First-principles data

delta-BiB3O6, Ge replacing B, 4a site (0.0, 0.82, 0.08), most favorable growth conditions for the defect
functional: r2SCAN with HSE06 band edges
formation energy (charge +1, Fermi level at VBM): -1.25 eV

fergusonite YNbO4, Fe replacing Nb, growth conditions giving the lowest defect formation energy
functional: r2SCAN with HSE06 band edges
formation energy (charge +1, Fermi level at VBM): 0.46 eV
formation energy (charge 0, Fermi level at VBM): 1.80 eV
formation energy (charge -1, Fermi level at VBM): 3.90 eV
formation energy (charge -2, Fermi level at VBM): 6.08 eV
formation energy (charge -3, Fermi level at VBM): 10.86 eV

ZrGeO4 (I41/a), Sb on Ge's site, in the growth that favours it most
functional: r2SCAN with HSE06 band edges
remark: further charges may be stable
formation energy (charge +1, Fermi level at VBM): -2.21 eV
formation energy (charge 0, Fermi level at VBM): 2.04 eV
formation energy (charge -1, Fermi level at VBM): 6.12 eV

trigonal K2TeO3 (P-3), native K interstitial, growth conditions giving the lowest defect formation energy
functional: r2SCAN with HSE06 band edges
formation energy (charge +1, Fermi level at VBM): -1.25 eV

zinc-blende ZnS, Cl replacing S, growth conditions giving the lowest defect formation energy
functional: r2SCAN with HSE06 band edges
formation energy (charge -1, Fermi level at VBM): 5.28 eV

cubic Zn4P6N12S (I-43m), Mn replacing Zn, host decomposition products as atomic reservoirs
functional: r2SCAN with HSE06 band edges
formation energy (charge +2, Fermi level at VBM): -1.22 eV
formation energy (charge +1, Fermi level at VBM): -0.94 eV
formation energy (charge 0, Fermi level at VBM): 0.01 eV

orthorhombic Ca2SnO4 (Pbam), Cl replacing O, 4g site at (0.23, 0.05, 0), under growth conditions most favorable to the defect
functional: r2SCAN with HSE06 band edges
formation energy (charge +1, Fermi level at VBM): -1.38 eV

monoclinic Ba2WO3F4 (Cc), native O interstitial, growth conditions giving the lowest defect formation energy
functional: r2SCAN with HSE06 band edges
formation energy (charge +2, Fermi level at VBM): -0.56 eV
formation energy (charge +1, Fermi level at VBM): 0.65 eV